Compound	System	Functional	Remark	Transition level above valence band of 4H-SiC (+2/+1) [eV]
interstitial C near the interface between nitrided SiO2 and the polar faces of 4H-SiC	0.6 Å into the amorphous SiO2 from interface 2, the C face, (000-1), of 4H-SiC against nitrided SiO2, bonded to 1 C + 3 Si at charge +2, bonded to 1 C + 2 Si at charge -4	HISS	one site in one model; a metastable level in HSE06; its depth differs with its charge; the same calculation in HSE06 missed its lab check	0.58